Simulation summary

Within PBEsol, a two-dimensional structure of SSeTi (uniaxial ΔL/L$_{0}$ = +1.2% along the in-plane direction orthogonal to a shortest lattice vector) is found to have an E$_{strain}$ of 0.968 meV/atom and an in-plane uniaxial stress (+ tensile, − compressive) of 0.829 N/m.